Simulation summary

Crystal & Symmetry & Case & Functional & Result \\
\hline
tetragonal Ba$_{2}$Sm$_{2}$Fe$_{4}$O$_{11}$ (barium samarium iron oxide) & P4/mmm, No. 123 & - & r²SCAN & density 6.75 g/cm³; energy above competing phases 40 meV/atom \\
monoclinic BaNiInO$_{4}$ (barium nickel indium oxide) & P2$_{1}$/c, No. 14 & - & r2SCAN+U & density 6.96 g/cm³; energy above competing phases 89 meV/atom; states at Fermi level 0.12 per eV per atom \\
Rh2Pd3Bi4 & Amm2 & - & r2SCAN+rVV10 & magnetic moment 0.0 μB/atom \\
tetragonal GdCoGe (gadolinium cobalt germanide) & P4/nmm, No. 129 & - & r²SCAN & shear modulus 49 GPa; Young's modulus 123 GPa \\
Ni4Pd4Cu & I4/mmm & - & r²SCAN & shear modulus 68 GPa; Young's modulus 183 GPa \\
monoclinic LiSbSe$_{2}$ & Cm, No. 8 & - & r²SCAN & volume 24 Å³/atom \\
trigonal BaSnGe (barium tin germanide) & P$\bar{3}$m1, No. 164 & (01$\bar{1}$3) face & r²SCAN & surface energy 0.6 J/m2 \\
orthorhombic VO (vanadium oxide) & Pmmn, No. 59 & double counting: following, bands: r2scan, kelvin: 600 & r2SCAN+DMFT at 600 K, paramagnetic & gap of the paramagnet by DMFT 2.5 eV; paramagnet's largest lasting local moment along one axis by DMFT 2.90 μB; largest instantaneous local moment along one axis by DMFT 2.94 μB \\